{"compound": "amorphous In2O3", "system": "In atom (bonded to 5 O; 3.50 Å from the defect) at an O vacancy (charge +2; the missing O was bonded to 3 In; nearest metals In at 2.3 Å, In at 2.3 Å, In at 2.6 Å, In at 3.0 Å and In at 3.5 Å)", "method": "DFT-r2SCAN", "remark": "not checked against measurements; a learned potential made the glass; includes a lasting rearrangement of the glass; without the cell's charged background, about 0.2 eV higher per unit of positive charge; with the core hole its sign may differ", "In 1s binding energy shift in the initial-state approximation, relative to the In mean in the pristine film [eV]": 0.40, "initial-state In 1s core-level shift (CLS) from the same atom's binding energy in the pristine structure [eV]": -0.10}
{"compound": "indium gallium oxide (amorphous, 2 In per 1 Ga)", "system": "In atom (bonded to 6 O; 3.61 Å from the defect) at an O vacancy holding one H (charge +1; as H on metal; the missing O was bonded to 4 In; nearest metals In at 2.0 Å, In at 2.3 Å, In at 2.4 Å, In at 2.5 Å and In at 3.3 Å)", "method": "DFT-r2SCAN", "remark": "not checked against measurements; a learned potential made the glass; includes a lasting rearrangement of the glass; without the cell's charged background, about 0.2 eV higher per unit of positive charge; with the core hole its sign may differ", "In 1s binding energy shift in the initial-state approximation, relative to the In mean in the pristine film [eV]": -0.06, "initial-state In 1s core-level shift (CLS) from the same atom's binding energy in the pristine structure [eV]": -0.35}
{"compound": "indium gallium oxide (amorphous, 1 In per 1 Ga)", "system": "In atom (bonded to 6 O; to 5 O without the defect; 2.86 Å from the defect) at interstitial H (charge -1; as a hydroxyl; nearest metals Ga at 2.3 Å, Ga at 2.5 Å, In at 2.6 Å, Ga at 2.6 Å and In at 2.9 Å)", "method": "DFT-r2SCAN", "remark": "not checked against measurements; a learned potential made the glass; metals trap two of the electrons, and in HSE06 such forms are almost never as stable as charge +1; includes a lasting rearrangement of the glass; without the cell's charged background, about 0.2 eV higher per unit of positive charge; with the core hole its sign may differ", "In 1s binding energy shift in the initial-state approximation, relative to the In mean in the pristine film [eV]": -0.15, "initial-state In 1s core-level shift (CLS) from the same atom's binding energy in the pristine structure [eV]": -0.03}
{"compound": "amorphous In-Ga oxide (In:Ga = 3:1)", "system": "In atom (bonded to 6 O; 2.76 Å from the defect) at an O vacancy (charge +2; the missing O was bonded to 4 In; nearest metals In at 2.5 Å, In at 2.6 Å, In at 2.7 Å, In at 2.8 Å and Ga at 2.9 Å)", "method": "DFT-r2SCAN", "remark": "not checked against measurements; a learned potential made the glass; without the cell's charged background, about 0.2 eV higher per unit of positive charge; with the core hole its sign may differ", "In 1s binding energy shift in the initial-state approximation, relative to the In mean in the pristine film [eV]": 0.29, "initial-state In 1s core-level shift (CLS) from the same atom's binding energy in the pristine structure [eV]": 0.32}
{"compound": "amorphous multicomponent oxide with In, Ga and Zn cations in a mole ratio of 3:2:1", "system": "In atom (bonded to 6 O; 3.07 Å from the defect) at an O vacancy holding one H (charge -1; as H on metal; the missing O was bonded to 2 In and 1 Ga; nearest metals Ga at 1.7 Å, In at 1.8 Å, In at 2.2 Å, Ga at 3.1 Å and Ga at 3.4 Å)", "method": "DFT-r2SCAN", "remark": "not checked against measurements; a learned potential made the glass; it may ionize in a larger cell; metals trap two of the electrons, and in HSE06 such forms are almost never as stable as charge +1; without the cell's charged background, about 0.2 eV higher per unit of positive charge; with the core hole its sign may differ", "In 1s binding energy shift in the initial-state approximation, relative to the In mean in the pristine film [eV]": -0.19, "initial-state In 1s core-level shift (CLS) from the same atom's binding energy in the pristine structure [eV]": -0.22}
{"compound": "amorphous In-Zn oxide (In:Zn = 1:2)", "system": "In atom (bonded to 6 O; 3.41 Å from the defect) at interstitial H (charge +1; as a hydroxyl; nearest metals Zn at 2.2 Å, Zn at 2.5 Å, In at 2.6 Å, In at 2.6 Å and In at 2.8 Å)", "method": "DFT-r2SCAN", "remark": "not checked against measurements; a learned potential made the glass; without the cell's charged background, about 0.2 eV higher per unit of positive charge; with the core hole its sign may differ", "In 1s binding energy shift in the initial-state approximation, relative to the In mean in the pristine film [eV]": -0.20, "initial-state In 1s core-level shift (CLS) from the same atom's binding energy in the pristine structure [eV]": 0.11}
{"compound": "amorphous multicomponent oxide with In, Ga and Zn cations in a mole ratio of 1:2:1", "system": "In atom (bonded to 5 O; to 6 O without the defect; 2.24 Å from the defect) at an O vacancy holding one H (charge +1; as H on metal; the missing O was bonded to 2 In, 1 Ga and 1 Zn; nearest metals Zn at 2.0 Å, In at 2.2 Å, In at 2.3 Å, Ga at 2.5 Å and In at 3.3 Å)", "method": "DFT-r2SCAN", "remark": "not checked against measurements; a learned potential made the glass; without the cell's charged background, about 0.2 eV higher per unit of positive charge; with the core hole its sign may differ", "In 1s binding energy shift in the initial-state approximation, relative to the In mean in the pristine film [eV]": 0.29, "initial-state In 1s core-level shift (CLS) from the same atom's binding energy in the pristine structure [eV]": 0.61}
{"compound": "amorphous In-Zn oxide (In:Zn = 2:1)", "system": "In atom (bonded to 6 O; 3.87 Å from the defect) at an O vacancy holding one H (charge -1; as H on metal; the missing O was bonded to 3 In; nearest metals In at 1.7 Å, In at 1.9 Å, In at 2.2 Å, In at 3.3 Å and In at 3.7 Å)", "method": "DFT-r2SCAN", "remark": "not checked against measurements; a learned potential made the glass; it may ionize in a larger cell; metals trap two of the electrons, and in HSE06 such forms are almost never as stable as charge +1; without the cell's charged background, about 0.2 eV higher per unit of positive charge; with the core hole its sign may differ", "In 1s binding energy shift in the initial-state approximation, relative to the In mean in the pristine film [eV]": -0.03, "initial-state In 1s core-level shift (CLS) from the same atom's binding energy in the pristine structure [eV]": 0.28}